Computed values

With PBEsol, with HSE06's band energies, we obtain for chalcopyrite ZnSiSb$_{2}$ (carriers: electrons) a magnitude of the Seebeck coefficient at an electron concentration of 10¹⁸ cm⁻³ in that model of 370 uV/K and a HSE06 electron DOS effective mass of 0.73 m₀.